DFT (PBE) predicts that the (110) face of L10 CuNi in P4/mmm (14.2 Å film) (remark: doubtful) has a N(E) within ~0.2 eV of E$_{F}$ of 1.333 states/eV per atom.

DFT (PBEsol) predicts that the (110) surface of Ti2HgSn in Pmmm (7.3 Å film) has a N(E) within ~0.2 eV of E$_{F}$ of 1.321 states/eV per atom.

DFT (PBEsol) predicts that the (11$\bar{2}$0) face of WC-type MoP (9.6 Å film) has a N(E) within ~0.2 eV of E$_{F}$ of 0.907 states/eV per atom.

DFT (PBE) predicts that the (010) face of Ni$_{2}$GeSi in Pmc2$_{1}$ (11.2 Å film) has a N(E) within ~0.2 eV of E$_{F}$ of 0.498 states/eV per atom.

DFT (PBE) gives the (100) face of lithium iron arsenide LiFeAs in P4/nmm (5.6 Å film) (remark: doubtful) a N(E) within ~0.2 eV of E$_{F}$ of 1.114 states/eV per atom.

DFT (PBE) gives the (010) face of intermetallic IrCu$_{5}$Al$_{4}$ in C2/m (4.0 Å film) a N(E) within ~0.2 eV of E$_{F}$ of 0.582 states/eV per atom.

DFT (LDA) predicts that the (11$\bar{2}$0) face of nickel germanide NiGe in R$\bar{3}$m (5.6 Å film) has a N(E) within ~0.2 eV of E$_{F}$ of 0.581 states/eV per atom.

DFT (PBEsol) gives the (101) surface of Cu2TlSe2 in I4/mmm (11.0 Å film) a N(E) within ~0.2 eV of E$_{F}$ of 0.448 states/eV per atom.

optB88-vdW gives the (010) face of iridium copper germanide IrCuGe$_{2}$ in Pnnm (9.8 Å film) a N(E) within ~0.2 eV of E$_{F}$ of 0.557 states/eV per atom.

DFT (PBEsol) predicts that the hafnium tantalum carbide Hf$_{2}$Ta$_{3}$C$_{5}$ in Immm has a N(E) within ~0.2 eV of E$_{F}$ of 0.298 states/eV per atom, a G$_{VRH}$ of 223.6 GPa and an aggregate Young's modulus Y (VRH) of 539.4 GPa.

DFT (r2SCAN) gives a (100) film of WP (about 9 Å thick, with Sb for the outermost P) a N(E) within ~0.2 eV of E$_{F}$ of 0.565 states/eV per atom.

DFT (PBEsol) predicts that the (11$\bar{2}$0) face of intermetallic FeRh$_{2}$Ni in P$\bar{6}$m2 (3.9 Å film) (remark: doubtful) has a N(E) within ~0.2 eV of E$_{F}$ of 2.355 states/eV per atom.